## Cu2CdSiSTe2Se (Cm)
HSE06 results
shortest Cd–neighbor distance in the first coordination shell: 2.658 Å
maximum distance from Cd to its first-shell neighbors: 2.788 Å

## Mg2Cd2Hg2TeS5 (C2)
HSE06 results
shortest Cd–neighbor distance in the first coordination shell: 2.531 Å
maximum distance from Cd to its first-shell neighbors: 2.577 Å

## Cs₂CaCd₂S₄ (C2/m)
r²SCAN results
shortest Cd–neighbor distance in the first coordination shell: 2.468 Å
maximum distance from Cd to its first-shell neighbors: 2.670 Å